DFT results

According to LDA, Pu<sub>4</sub>S<sub>3</sub>Se (Pm-3m, #221) ((001) plane strained biaxially by +0.8%) has a V/N of 21 Å³/atom.
At the PET-OMat-S (machine-learned potential) level, Cu<sub>2</sub>KNaP<sub>2</sub>Rb<sub>2</sub> (Pm, #6) shows a bulk modulus of 22 GPa.
According to PBEsol, Ag<sub>7</sub>In (Fmmm, #69) (remark: without LO-TO splitting) has a highest-frequency Γ mode without LO–TO splitting of 167 1/cm.
At the PBEsol level, Bi<sub>2</sub>GaIn (I-42d, #122) ((001) plane strained biaxially by +3.6%) shows a V/N of 35 Å³/atom.
At the PET-OMat-S (machine-learned potential) level, NbZn<sub>2</sub> (I4/mmm, #139) shows a bulk modulus of 118 GPa.
At the MACE-MPA-0 (machine-learned potential) level, MoNb<sub>2</sub>V (P4/mmm, #123) (remark: without LO-TO splitting) shows a highest-frequency Γ mode without LO–TO splitting of 238 1/cm.
According to sX-LDA, BiLaRb<sub>2</sub>S<sub>4</sub> (P2/m, #10) (pressurized to 1 GPa) has a theoretical band gap of 2.3 eV.
At the HSE12 level, MoNiRu<sub>2</sub> (P4/mmm, #123) shows a theoretical band gap of 0.0 eV.
According to r2SCAN, AgAl<sub>5</sub>BaNi (C2/m, #12) (uniaxially strained by -0.75% along [010]) has a cell parameter a of 8.381 Å, a b of 10.14 Å, a c-axis length of 8.354 Å, a calculated density of 4.707 g/cc, an average nearest-neighbor distance ⟨d<sub>NN</sub>⟩ of 2.557 Å and a shortest Ni nearest-neighbour distance of 2.300 Å.
At the v2-sregTM level, Pt<sub>2</sub>Sn<sub>2</sub>Y (I4/mmm, #139) shows a density of states within about 0.2 eV of the Fermi energy of 0.500 states/eV per atom.
At the r2SCAN level, CoNi6Sb (P4/mmm) (+1% biaxial strain in the (110) plane) shows a cell parameter a of 3.610 Å, a c-axis length of 7.238 Å, a calculated density of 9.385 g/cc, an average nearest-neighbor distance ⟨d<sub>NN</sub>⟩ of 2.490 Å, a shortest Ni nearest-neighbour distance of 2.477 Å and a longest Ni–X distance (X = first-shell neighbor) of 2.637 Å.
At the rVV10 level, C<sub>4</sub>H<sub>20</sub>B<sub>4</sub>Cl<sub>2</sub>N<sub>2</sub>O<sub>6</sub> (P-1, #2) (remark: doubtful) shows a hole effective mass (harmonic mean over directions) of 6.936 mₑ.